First-principles data

crystal  case  method  net unpaired spin on all carbon atoms combined [electrons]  net unpaired spin on all silicon atoms combined [electrons]  net unpaired spin on all titanium atoms combined [electrons]
4H-silicon carbide  Ti replacing Si neighboring the C vacancy, 4H crystal, complex on hexagonal (h) carbon and cubic (k) silicon sites, Q = -1, electron spin 1/2, roughly Cs geometry  DD-PBE0 on HSE06 geometries  0.26  0.43  0.31